Crystal	Space group	System	Functional	Result
Cs₄BaBr₆	R-3c	uniaxial strain ε = +3.6% along [11-20]	HSE06@PBE	theoretical energy gap 5.32 eV
SnZnO₂	P2₁/m	-	PBE+D3(BJ)	hole conductivity effective mass (directional harmonic mean) 1.387 m_e